With r²SCAN+rVV10, we obtain for the etch step (*Si)SiF3 + HF(g) + HF(g) → *SiH + HF(g) + SiF4(g) (HF breaking the last Si-Si back bond, with a second HF as the proton's relay; once the site has reacted with 2 HF) on Si(100)(2×1)-H, one H atop each dimer atom (1.18 nm² surface cell) a length of the new Si-H bond in the product of 1.48 Å.